DFT results

DD-PBE0 on HSE06 geometries predicts that the tantalum–scandium complex (TaHf–ScHf) in ferroelectric orthorhombic HfO2 (charge +1, spin 1/2, about C1 symmetry, nucleus: Sc with 7 O at 2.10 to 2.30 Å, part of the defect, 2.15 Å from the atom with the most spin) (remark: the electron may be partly the host's own) has a net spin on the atom (in its Voronoi cell) of -0.011 electrons. HSE06 predicts that a carbon vacancy paired with vanadium replacing silicon in 4H-CSi (P6_3mc) (4H polytype, charge +1, spin 1, on the hexagonal site of C and the hexagonal site of Si, about C3v symmetry, nucleus: Si with 4 C at 1.88 to 1.89 Å, 3.28 Å from the atom with the most spin, mean of 3 alike) has a net spin on the atom (in its Voronoi cell) of 0.005 electrons, a net s spin on the atom (in its PAW sphere) of 0.002 electrons and a net p spin on the atom (in its PAW sphere) of 0.003 electrons.